Computed values

co-substituted antipolar Pbca-HfO2 with Al at a cation fraction of 12.5% and F at an anion fraction of 6.25%, 0 GPa, Hf28Al4O60F4 quasirandom supercell, single configuration by r2SCAN+rVV10 (remark: not checked against measurements; a more distorted form of the stress-free polar phase is lower) => energy relative to the polar Pca21 phase -2.5 meV per formula unit
antipolar orthorhombic (Pbca) ZrO2 with Ce on 12.5% of the cation sites, with the dopants filling adjacent cation planes in turn, normal to the polar phase's a axis, no applied stress or strain, modeled with a Zr28Ce4O64 cell by LDA (remark: not checked against measurements) => energy relative to the polar Pca21 phase -8.0 meV per formula unit
dual cation-doped m-ZrO2 (P21/c) with La on 6.25% and Y on 6.25% of cation sites and charge-compensating vacancies on 3.12% of O sites, 0 GPa, Zr28La2Y2O62 quasirandom supercell, single configuration by r²SCAN (remark: not checked against measurements; the polar phase is strongly distorted) => energy relative to the polar Pca21 phase -16.6 meV per formula unit
non-polar orthorhombic (Pbcn) HfO2 with Sc on 6.25% of the cation sites, compensating vacancies on 1.56% of the O sites and uncompensated vacancies on 3.12% of the O sites, 0 GPa, Hf30Sc2O61 quasirandom supercell, single configuration by r²SCAN (remark: not checked against measurements) => energy relative to the polar Pca21 phase 56.0 meV per formula unit
tetragonal HfO2 (P42/nmc) whose cation sites are 3.12% La and 3.12% Sc and whose O sites are 1.56% vacant for charge compensation, 0 GPa, Hf30LaScO63 quasirandom supercell, single configuration by LDA (remark: the same calculation in r2SCAN+rVV10 missed its lab check; the tetragonal cell is distorted, and is tetragonal only on average) => energy relative to the polar Pca21 phase 24.5 meV per formula unit
Pbcn-phase HfO2 with Lu substituting 6.25% of the cations, compensated by O vacancies at 1.56% of O sites, 0 GPa, Hf30Lu2O63 quasirandom supercell, single configuration by GGA-PBEsol (remark: not checked against measurements) => energy relative to the polar Pca21 phase 82.9 meV per formula unit
dual cation-doped m-HfO2 (P21/c) with Al on 12.5% and Ce on 6.25% of cation sites and charge-compensating vacancies on 3.12% of O sites, 0 GPa, Hf26Al4Ce2O62 quasirandom supercell, single configuration by HSE06 on r2SCAN+rVV10 geometries (remark: not checked against measurements) => energy relative to the polar Pca21 phase -68.4 meV per formula unit
monoclinic (P21/c) ZrO2 with Ti on 25% of the cation sites, stress-free, one quasi-random Zr24Ti8O64 cell by GGA-PBEsol (remark: not checked against measurements) => energy relative to the polar Pca21 phase -70.7 meV per formula unit
monoclinic (P21/c) Hf0.5Zr0.5O2 with Gd on 3.12% of cation sites and F on 1.56% of anion sites, 0 GPa, Zr16Hf15GdO63F quasirandom supercell, single configuration by LDA (remark: not checked against measurements) => energy relative to the polar Pca21 phase -39.9 meV per formula unit
monoclinic (P21/c) ZrO2 with Lu on 12.5% of the cation sites and compensating vacancies on 3.12% of the O sites, stress-free, one quasi-random Zr28Lu4O62 cell by r2SCAN+rVV10 (remark: not checked against measurements) => energy relative to the polar Pca21 phase -20.6 meV per formula unit
P42/nmc Hf0.75Zr0.25O2 containing 3.12% uncompensated V_O per O site, 0 GPa, Hf24Zr8O62 quasirandom supercell, single configuration by HSE06 on r2SCAN+rVV10 geometries (remark: the same calculation in r2SCAN+rVV10 missed its lab check) => energy relative to the polar Pca21 phase 56.9 meV per formula unit
antipolar orthorhombic (Pbca) HfO2 with Se on 6.25% of the anion sites, no applied stress or strain, modeled with a Hf32O60Se4 cell by r²SCAN (remark: not checked against measurements) => energy relative to the polar Pca21 phase -17.9 meV per formula unit
tetragonal (P42/nmc) Hf0.5Zr0.5O2 with La on 12.5% of the cation sites and compensating vacancies on 3.12% of the O sites, stress-free, one quasi-random Hf14Zr14La4O62 cell by r²SCAN (remark: the same calculation in r2SCAN+rVV10 missed its lab check; the tetragonal cell is distorted, and is tetragonal only on average) => energy relative to the polar Pca21 phase -25.2 meV per formula unit
Sr-doped, O-deficient tetragonal ZrO2 (P42/nmc) with Sr on 9.38% of cation sites and compensating vacancies on 4.69% of O sites, 0 GPa, Zr29Sr3O61 quasirandom supercell, single configuration by r²SCAN (remark: the same calculation in r2SCAN+rVV10 missed its lab check; the tetragonal cell is distorted, and is tetragonal only on average; nearer to cubic than to tetragonal) => energy relative to the polar Pca21 phase -69.5 meV per formula unit
antipolar Pbca phase of Hf0.25Zr0.75O2 with uncompensated oxygen vacancies at 1.56% of the oxygen sites, 0 GPa, Zr24Hf8O63 quasirandom supercell, single configuration by r2SCAN+rVV10 (remark: not checked against measurements) => energy relative to the polar Pca21 phase -16.2 meV per formula unit
antipolar orthorhombic (Pbca) Hf0.5Zr0.5O2 with S on 3.12% of the anion sites, stress-free, one quasi-random Hf16Zr16O62S2 cell by HSE06 on r2SCAN+rVV10 geometries (remark: not checked against measurements) => energy relative to the polar Pca21 phase -19.0 meV per formula unit
P42/nmc HfO2 containing 4.69% uncompensated V_O per O site, no applied stress or strain, modeled with a Hf32O61 cell by LDA (remark: the same calculation in r2SCAN+rVV10 missed its lab check) => energy relative to the polar Pca21 phase 56.4 meV per formula unit
tetragonal ZrO2 (P42/nmc) whose cation sites are 6.25% Gd and 6.25% Ga and whose O sites are 3.12% vacant for charge compensation, 0 GPa, Zr28Gd2Ga2O62 quasirandom supercell, single configuration by GGA-PBEsol (remark: the same calculation in r2SCAN+rVV10 missed its lab check) => energy relative to the polar Pca21 phase -32.1 meV per formula unit
tetragonal (P42/nmc) HfO2 with In on 3.12% of the cation sites and Nb on 3.12% of the cation sites, stress-free, one quasi-random Hf30InNbO64 cell by GGA-PBEsol (remark: the same calculation in r2SCAN+rVV10 missed its lab check) => energy relative to the polar Pca21 phase 69.0 meV per formula unit
tetragonal (P42/nmc) HfO2 with Ce on 12.5% of the cation sites, with the dopants clustered on neighbouring sites, stress-free, Hf28Ce4O64 cell by LDA (remark: the same calculation in r2SCAN+rVV10 missed its lab check; the tetragonal cell is distorted, and is tetragonal only on average) => energy relative to the polar Pca21 phase 38.5 meV per formula unit
m-phase Hf0.5Zr0.5O2 (P21/c) with a silicon content of 3.12% of all cations, 0 GPa, Zr16Hf15SiO64 quasirandom supercell, single configuration by r2SCAN+rVV10 (remark: not checked against measurements) => energy relative to the polar Pca21 phase -33.7 meV per formula unit
B-doped, O-deficient tetragonal ZrO2 (P42/nmc) with B on 12.5% of cation sites and compensating vacancies on 3.12% of O sites, 0 GPa, Zr28B4O62 quasirandom supercell, single configuration by HSE06 on r2SCAN+rVV10 geometries (remark: the same calculation in r2SCAN+rVV10 missed its lab check; the polar phase is strongly distorted; the tetragonal cell is distorted, and is tetragonal only on average) => energy relative to the polar Pca21 phase 61.9 meV per formula unit
monoclinic (P21/c) Hf0.5Zr0.5O2 with Bi on 12.5% of the cation sites and compensating vacancies on 3.12% of the O sites, stress-free, one quasi-random Hf14Zr14Bi4O62 cell by HSE06 on r2SCAN+rVV10 geometries (remark: not checked against measurements) => energy relative to the polar Pca21 phase -39.5 meV per formula unit
Cr-doped m-Hf0.5Zr0.5O2 (P21/c), 6.25 cat% Cr, with 1.56% compensating O vacancies, 0 GPa, Hf15Zr15Cr2O63 quasirandom supercell, single configuration by r²SCAN (remark: not checked against measurements) => energy relative to the polar Pca21 phase -52.7 meV per formula unit